InGaZnO4 (amorphous, quench rate = 3 K/ps), 10 non-hydroxyl O atoms (those within 4 Å of the defect) at interstitial H (charge -1; as a hydroxyl; nearest metals Ga at 2.4 Å, In at 2.4 Å, Zn at 2.4 Å, In at 2.7 Å and Ga at 3.4 Å) by r2SCAN (remark: not checked against measurements; a learned potential made the glass; metals trap two of the electrons, and in HSE06 such forms are almost never as stable as charge +1; includes a lasting rearrangement of the glass; without the cell's charged background, about 0.2 eV higher per unit of positive charge) → average initial-state O 1s core-level binding energy shift relative to the same atoms in the defect-free structure -0.17 eV